First-principles data

At the transition-state theory on rev-vdW-DF2//r²SCAN+rVV10 level, the reaction [C4H9S]* + HfCl4 → Cl* + [C4H9S]HfCl3* at a full inhibitor layer of butanethiol (bound by BuSH → C4H9S* + ½ H2; 5.0 per nm²), less one molecule per cell, on Mo(110), with half a layer of O in threefold hollows (2×1) (1.82 nm² cell, gas at 10 Pa) (remark: not checked against measurements; from a constrained structure, not a true saddle; the reference layer relaxed to a lower form; the top may be a constrained point on the way into the layer; with estimated vibrations) shows an Arrhenius parameter E_a for the rate constant from the adsorbed state at 250 °C of 0.40 eV, a log10[k(250 °C)/s⁻¹] for the adsorbed precursor state reacting of 8.2, a log10 of the reverse rate constant in s⁻¹ at 250 °C of 0.9 and a log10 of the forward turnover frequency in s⁻¹ at 250 °C, neglecting the reverse reaction of -1.5.

At the transition-state theory on r²SCAN+rVV10 level, the reaction MoOF3* + H2 → MoHOF2* + HF on amorphous Al2O3 (7.2 OH per nm²) that has undergone O-H* + MoOF4 → O-MoOF3* + HF (1.11 nm² cell, gas at 10 Pa) (remark: not checked against measurements; a lower path may exist; one patch of a glass that a learned potential made; the slab has a lower form) shows an Arrhenius parameter E_a for the rate constant from the adsorbed state at 250 °C of 1.34 eV, a lg(A/s⁻¹) for the forward reaction of the adsorbed reactant, T = 250 °C of 10.6, a log10[k(250 °C)/s⁻¹] for the adsorbed precursor state reacting of -2.3, a log10 of the reverse rate constant in s⁻¹ at 250 °C of 11.4 and a log10 of the reactive sticking probability at 250 °C of -15.4.